Calculated properties

formula	case	method	remark	atoms-in-molecules (AIM) charge on Ni in the ground state [e]	Ni Bader charge (core-hole state, incl. hole charge) [e]
clean NiSi(010) (Pnma setting, b the shortest axis)	surface Ni atom (bonded to H and 4 Si, and to Si of the adsorbate; 0.2 Å above the adsorbate-free surface's top heavy atom) beside intact adsorbed SiH3(NiPr2), surface coverage 0.89 nm⁻²	r²SCAN on r²SCAN+rVV10 geometries	the thin slab distorts; the surface is metastable, as it has a lower form	-0.56	-0.16
clean (110) surface of NiAl	surface Ni atom (bonded to 6 Al and 4 Ni, and to Ta of the adsorbate; 0.1 Å below the adsorbate-free surface's top heavy atom) beside intact adsorbed TaCl5, surface coverage 1.08 nm⁻²	r²SCAN on r²SCAN+rVV10 geometries	-	-2.12	-1.45